## Cu2HfSe3 (space group C2/m)
HSE06 results
calculated smallest direct gap: 1.513 eV

## Cu2ZnSiO4 (space group I-4)
HSEsol results
remark: doubtful
calculated smallest direct gap: 1.363 eV

## pyrochlore Ca2Ta2O7
LAK results
calculated smallest direct gap: 2.788 eV

## RbAgMgCl4 (space group I4mm)
HSE06 results
calculated smallest direct gap: 4.461 eV
hole mass (harmonic mean over directions): 2.419 m_e

## InB2As3 (space group I-4m2)
HSE06 results
calculated smallest direct gap: 0.704 eV

## half-Heusler HfPtPb (space group F-43m)
HSE06 results
calculated smallest direct gap: 1.506 eV

## Mg3Zn2O5 (space group I4/mmm)
HSE06 results
calculated smallest direct gap: 4.870 eV

## AlB2N3 (space group P3m1), at 4.5 GPa
HSE06 results
calculated smallest direct gap: 5.795 eV